Simulation summary

We ran DFT-r2SCAN on NbNi (No. 166) (remark: the magnetic order is undecided) and found that its magnetization M is 0.0 Bohr magnetons per atom.
We ran DFT-HSE06 on LiCa3Cu12O16 (No. 202) (remark: the magnetic order is undecided) and found that its magnetization M is 0.1 Bohr magnetons per atom.
We ran DFT-HSE06 on Ca2Cu6Pt7AuO24 (No. 2) and found that its magnetization M is 0.0 Bohr magnetons per atom.
We ran DFT-r2SCAN on Na4Al3Ge3O12(OH) (R3c) and found that its magnetization M is 0.0 Bohr magnetons per atom.
We ran DFT-r2SCAN on Ag2Te4O11 (Pmmn) and found that its magnetization M is 0.0 Bohr magnetons per atom.
When LiBaCaNbO5 (No. 129) is calculated with DFT-HSE06, the magnetization M is 0.0 Bohr magnetons per atom.
When K3TlPt2Te4 (No. 5) is calculated with r²SCAN+rVV10, the magnetization M is 0.0 Bohr magnetons per atom.
We ran DFT-r2SCAN on Cu2Cd2Zn2GeS7 (Imm2) and found that its magnetization M is 0.0 Bohr magnetons per atom.
When ordered Zn2Ga0.5Al0.5AsSe2 (No. 21) is calculated with DFT-r2SCAN, the magnetization M is 0.0 Bohr magnetons per atom.
We ran r²SCANh on Ca8Ge15MoO40 (No. 6) (remark: the magnetic order is undecided) and found that its magnetization M is 0.0 Bohr magnetons per atom.
When Ag2CdSnTe3S (No. 8) is calculated with r²SCAN+rVV10, the magnetization M is 0.0 Bohr magnetons per atom.
We ran DFT-r2SCAN on LaBiO2Se (No. 123) and found that its magnetization M is 0.0 Bohr magnetons per atom.